Computed values

Compound, Space group, System, Method, Remark, Result
(110)-oriented Rh4CoGa5 surface, "P4/mmm, No. 123", 4.2 Å slab, r²SCAN, -, magnetic moment 0.15 μB per atom
InGa3PAs3, P1, "Se substituting for As (next to 2 Ga and 2 In), 1 in 12", GGA-PBEsol, doubtful, substitutional energy -0.02 eV
(110)-oriented HfTa2Mn3 surface, "P4/mmm, No. 123", 8.6 Å slab, r2SCAN+rVV10, -, electron work function 4.70 eV
WSSe, Pm, "neutral S vacancy (site 1 of 4), 24-atom cell, from the pure elements", rev-vdW-DF2, -, ΔEf 3.68 eV
MnPdAl2, "P4/mmm, No. 123", -, TM, -, density of states within about 0.2 eV of the Fermi energy 0.382 states/eV per atom; ⟨vF⟩ 5.073 10⁵ m/s; spin polarization near the Fermi level -37.96 %; maximum local spin moment 2.173 μ_B
Ti3VN4, "Pm-3m, No. 221", -, GGA-PBEsol, -, V/N 9.1 Å^3/atom
Cs2KMoF6, "Fm-3m, No. 225", "Ra_Cs defect, 1/6 substitution", HSE, doubtful: the cell's symmetry or starting geometry may have kept it from a lower structure, substitutional energy 1.31 eV
PbAt2, P63mc, "sheet, 1 layer", r2SCAN+rVV10, -, calculated lowest direct bandgap 2.780 eV
Mg4Sc4Sn4PN11, "P1, No. 1", far configuration, HSE, -, a-axis lattice constant 8.132 angstrom; cell length b 8.160 angstrom; c-axis lattice parameter 10.67 angstrom; d_min(P–P) 5.460 angstrom
V4SnC2Se, P-6m2, "(11-20) surface, 7.7 Å film", HSE, -, electron work function 4.25 eV
Cu4Pd2Co8NiPt, I4/mmm, -, HSE, -, density of states within about 0.4 eV of the Fermi energy 0.388 states/eV per atom; spin polarization near the Fermi level -48.21 %; maximum local spin moment 2.208 μ_B
chromium gallium carbide MAX phase, -, "Ge_C defect, 1/8 substitution", optPBE-vdW, doubtful: it includes the strain energy of another functional's geometry, substitutional energy 3.85 eV
Sr2InNbO6, P21/c, "(010) surface, 8.6 Å film", GGA-PBEsol, -, CBM depth below vacuum 3.40 eV
InSbS, "Cm, No. 8", "2D slab, 1L nanosheet", r²SCAN, doubtful, CBM depth below vacuum 5.22 eV
TaIrZn2, "I-4m2, No. 119", -, PET-OMat-S (machine-learned potential), -, enthalpy of formation -0.27 eV per atom
CoRuAg3Cu3, "P2/m, No. 10", -, HSE, doubtful: it includes the strain energy of another functional's geometry, enthalpy of formation 0.23 eV per atom
Mg2CdZnTe4, "Amm2, No. 38", "Cu_Cd defect, 1/4 substitution", r²SCAN, -, a-axis lattice constant 4.470 angstrom; cell length b 8.976 angstrom; c-axis lattice parameter 12.83 angstrom; mean dopant-site bond length (CN = 4) 2.600 angstrom; relative change in volume per atom -1.962 %
(10-10)-oriented ZrPtSi surface, "P-62m, No. 189", 3.8 Å slab, GGA-PBEsol, -, surface formation energy 2.30 J m-2
Ti2Ru, "P4/mmm, No. 123", "Au_Ru defect, 1/8 substitution", GGA-PBEsol, -, substitutional energy 1.05 eV
MnAl12, "Im-3, No. 204", "Li_Mn defect, 1/4 substitution", GGA-PBEsol, -, density of states within about 0.4 eV of the Fermi energy 0.357 states/eV per atom
BaCoSe2O8, "R-3, No. 148", "neutral V_O defect (4-fold site), 36 atoms per supercell, pure elements as reference", r2SCAN+rVV10, doubtful: it includes the strain energy of another functional's geometry, ΔEf 1.58 eV
Rb2KCu3P2, "R-3m, No. 166", -, PET-OMAD-S (machine-learned potential), -, bulk modulus B 25 GPa
B2 PdCu, -, "Rh_Pd defect, 1/16 substitution", r²SCAN, "doubtful: the average over energy may be far from the value at the Fermi level itself, and can even change the other way", density of states within about 0.4 eV of the Fermi energy 1.057 states/eV per atom
zinc telluride, "R-3m, No. 166", "2D slab, 1L nanosheet", r2SCAN+D3(BJ), -, energy of cleavage 0.29 J m-2